| compound | symmetry | case | theory | remark | result |
|---|---|---|---|---|---|
| monoclinic ordered Cd0.75Hg0.25S0.75Se0.25 | Cm | In-for-Hg substitution, 1 in 4 | HSE06 | - | calculated widest gap near the Fermi level 1.181 eV; calculated gap between filled and empty levels 0.000 eV |
| monoclinic RbScCr2O8 | C2/m | F-for-O substitution (site 1 of 3), 1 in 24 | r2SCAN+rVV10 | - | calculated widest gap near the Fermi level 1.894 eV; calculated gap between filled and empty levels 0.725 eV |
| trigonal Bi4As2S3 | P-3m1 | neutral S monovacancy (3-fold site), 36-atom cell | CAM-B3LYP | doubtful: the k-mesh, or the interpolation on it, may be too coarse | calculated widest gap near the Fermi level 1.383 eV; calculated gap between filled and empty levels 1.383 eV |
| CaFeGaO4 | Cmcm | - | HSE06 | - | calculated widest gap near the Fermi level 4.129 eV; calculated gap between filled and empty levels 4.129 eV; largest spin moment on one atom 3.963 μB |
| KLaTi2O6 | P4/mmm | - | HSE06 | - | calculated widest gap near the Fermi level 3.318 eV; calculated gap between filled and empty levels 3.318 eV |
| Ba2InO3Br | P4/nmm | neutral O vacancy (next to 1 In), 28-atom cell | r2SCAN+D3(BJ)-ATM | - | calculated widest gap near the Fermi level 0.691 eV; calculated gap between filled and empty levels 0.691 eV |
| tetragonal ordered Sr0.5Ca0.5CuF4 | I-4 | Ga-for-Cu substitution (site 2 of 2), 1 in 8 | r2SCAN | - | calculated widest gap near the Fermi level 2.454 eV; calculated gap between filled and empty levels 0.270 eV |
| orthorhombic ordered Ga0.75Al0.25Sb | C222_1 | In-for-Al substitution, 1 in 4 | HSE06 | - | calculated widest gap near the Fermi level 0.905 eV; calculated gap between filled and empty levels 0.905 eV |
| tetragonal ordered GaP0.25As0.5Sb0.25 | P-42m | neutral As antisite on the Sb site, 32-atom cell | DD-r2SCANH | - | calculated widest gap near the Fermi level 0.980 eV; calculated gap between filled and empty levels 0.980 eV |
| triclinic ordered Hf0.25Zr0.75SSe | P1 | - | LDA | - | calculated widest gap near the Fermi level 0.413 eV; calculated gap between filled and empty levels 0.413 eV |
| rhombohedral AgTaCl6 | R-3 | - | revM06 | - | calculated widest gap near the Fermi level 4.966 eV; calculated gap between filled and empty levels 4.966 eV |
| triclinic Mg2Nb2O7 | P-1 | neutral Mg antisite on the Nb site (6-fold site), 44-atom cell | DD-RSH-CAM | - | calculated widest gap near the Fermi level 4.791 eV; calculated gap between filled and empty levels 4.791 eV; net spin moment of the cell 3 μB; largest spin moment on one atom 1.451 μB |
| rhombohedral NiCr2TiO6 | R3 | - | GW (G0W0@HSE06) | - | calculated widest gap near the Fermi level 4.242 eV; calculated gap between filled and empty levels 4.242 eV |
| CuPtF6 | P-1 | - | PBEsol+U | doubtful | calculated widest gap near the Fermi level 1.286 eV |
| rhombohedral PtSSe | R-3m | - | HSE06+D3(BJ) | - | calculated widest gap near the Fermi level 0.680 eV; calculated gap between filled and empty levels 0.680 eV |
| InAl7As8 | Pmm2 | - | optB86b-vdW | - | calculated widest gap near the Fermi level 1.336 eV; calculated gap between filled and empty levels 1.336 eV |